First-principles data

Crystal	Space group	System	Functional	Remark	Result
face-centred cubic Ir(111) / O / face-centred cubic Ir(111) stack with O at 15.6 × 10¹⁴ cm⁻²	-	from the lower lead upward, close-packed rows aligned, the leads mutually twinned	r²SCAN	an idealized interface; a lower structure may exist	mean Bader charge of the interlayer's O atoms -0.84 e; shortest O-Ir distance 1.98 Å
wurtzite Zn0.67Mg0.33O:Ga with 12.5% cation-site substitution and 6.25% of cation sites vacant for charge compensation	-	fully relaxed, single Zn23Mg16Ga6O48 SQS	r²SCAN+rVV10	-	effective coordination number of Zn 3.9; mean bond length of Zn 1.967 Å; effective coordination number of Mg 4.0; mean bond length of Mg 1.960 Å; effective coordination number of Ga 4.0; mean bond length of Ga 1.860 Å
gaseous Fe(C4H6)(CO)2	-	name: (butadiene)dicarbonyliron	binary-encounter-Bethe (BEB) theory on Hartree-Fock orbitals with an ωB97M-V threshold	not checked against measurements; Hartree-Fock's electronic state may differ from DFT's; a ground state's spin is unsure	peak total electron-impact ionization cross section 16.7 Å²; electron energy at the peak of the ionization cross section 88 eV
amorphous SiO2 with 4.1 OH per nm²	-	reaction O-H* + Hf(OtBu)4 → O-Hf(OtBu)3* + tBuOH (Hf(OtBu)4 = tetrakis(tert-butoxo)hafnium) at a full inhibitor layer of acetic acid (bound by AcOH + OH* → C2H3O2* + H2O; 3.4 per nm²), 1.45 nm² cell	rev-vdW-DF2//r²SCAN+rVV10	not checked against measurements; one patch of a glass that a learned potential made; the slab has a lower form	reaction energy (from the separated reactants to the adsorbed products) -0.09 eV
cubic carbon (C)	Fd-3m, cubic	vacancy–Ge defect pair (Vac_{C}–Ge_{C}), net magnetization 2 μB (q = 0), 1 μB (q = -1)	HSE	-	mass-weighted displacement ΔQ between the charge states (0/-1) 0.22 amu^½ Å; largest displacement of an atom between the charge states (0/-1) 0.02 Å
pristine Cu(111)	-	reaction phenol → C6H5O* + H* (by C-H scission), in-plane cell area 0.88 nm²	optB88-vdW//r²SCAN+rVV10	not checked against measurements	reaction energy (from the separated reactants to the adsorbed products) 0.17 eV
a free-standing (100) film of 6 cation layers cut from polar orthorhombic (Pca21) ZrO2	-	polar axis c, with 2 × (O added as a peroxide) on each face per 26 Å² cell	r²SCAN+rVV10	not checked against measurements	change from the bulk in the spacing between cation layers 1 and 2 (counted from the surface, mean of both faces) 0.2 %; change from the bulk in the spacing between cation layers 2 and 3 (counted from the surface, mean of both faces) 0.7 %; change from the bulk in the spacing between cation layers 3 and 4 (counted from the surface, mean of both faces) 0.5 %
gas-phase reaction LaCp2(nPr) → LaCp2 + nPr	-	-	r²SCAN-D4//PBE0-D3(BJ)	not checked against measurements	bond dissociation enthalpy at 298 K 236.1 kJ/mol
the reaction SiH(CH3)3* → SiH(CH3)2* + CH3* on Mo(110)	-	-	r²SCAN+rVV10//rev-vdW-DF2	the same calculation in rev-vdW-DF2 missed its lab check; it probably has a faster way to split	activation barrier from the adsorbed reactant 0.61 eV; energy of the transition state relative to the gas-phase reactant 0.07 eV
pristine Ru(0001)	-	reaction Ru(dmpd)2 → C14H21Ru* + H* (by C-H scission; Ru(dmpd)2 = bis(2,4-dimethylpentadienyl)ruthenium) at a full inhibitor layer of acetylacetone (enol) (bound by Hacac → C5H7O2* + ½ H2; 2.5 per nm²), less one molecule per cell,, in-plane cell area 1.57 nm²	r²SCAN+rVV10	-	reacting C-H distance at the transition state 1.52 Å; reacting H-Ru distance at the transition state 1.65 Å; reacting C-Ru distance at the transition state 2.09 Å
aqueous cleavage of the Zn-O bond of Zn(OH)(H2O)2-OSn(OH)3 (a cluster model of an oxide of In, Ga, Zn or Sn, such as IGZO or ITO) by water	-	microsolvated by 3 additional waters, hydrolysis in pure water	PBE0-D3(BJ)/SMD//B3LYP-D4	this method missed its lab check; the change with temperature is unreliable; the metal has fewer neighbors than in many solids, so may react far more easily than its film; the metal may hold too few waters; ωB97M-V's barriers on metals are below measured ones; forms with a further bridge, which can be much lower, were left out	log10 of the Eyring rate per bond in s⁻¹ (80 °C, in pure water) 8.4; log10 of the Eyring rate per bond in s⁻¹ (160 °C, in pure water) 9.1
the aqueous cleavage of the Ga-As bond of Ga(OH)2(H2O)-AsH2 (a cluster model of GaAs) by H3PO4	-	no further explicit waters, etchant at 1 mol/L, a path on which the metal first binds the new group	r²SCAN-D4/SMD//B3LYP-D4	this method missed its lab check; the metal has fewer neighbors than in many solids, so may react far more easily than its film; the metal may hold too few waters; ωB97M-V's barriers on metals are below measured ones	Gibbs energy barrier at 25 °C (largest rise from the reactants or any minimum reached first) 60.9 kJ/mol; log10 of the Eyring rate per bond in s⁻¹ (25 °C, 1 mol/L of etchant) 2.1